Calculated properties

ordered Rb₁.₅Na₀.₅CeS₃ (C2/m, No. 12) / r2SCAN+rVV10 / average atomic basin volume of rubidium from Bader analysis 27.8 Å^3 / average atomic basin volume of sodium from Bader analysis 9.7 Å^3 / average atomic basin volume of cerium from Bader analysis 18.7 Å^3 / average atomic basin volume of sulfur from Bader analysis 34.4 Å^3
intermetallic Ca₂Zn₃InGa₄ (P4̄m2, No. 115) / DFT-r2SCAN / occupation n_3d per Zn atom 9.9 / centre of gravity of the occupied Zn 3d states with respect to the Fermi energy -7.59 eV / occupation n_5s per In atom 1.0 / centre of gravity of the occupied In 5s states with respect to the Fermi energy -6.47 eV / occupation n_5p per In atom 2.5 / centre of gravity of the occupied In 5p states with respect to the Fermi energy -3.83 eV
SrLa2H8 (Immm) / DFT-r2SCAN / bandgap (r2SCAN, SOC not included) 1.76 eV
Sc2Pd4InSn (R-3m) / DFT-r2SCAN / DOS at the Fermi level (SOC included) 0.47 per eV per atom